MgMnW2O8 in C2/m, no. 12 | DFT-r2SCAN | magnetic moment per atom 0.42 μB per atom